Calculated properties

Compound; Space group; Functional; Volume [Å³/atom]
ZrPd₃Zn₂H; P4/mmm, No. 123; DFT (r2SCAN); 13
CdInPSe4; I-4; r²SCAN+rVV10; 26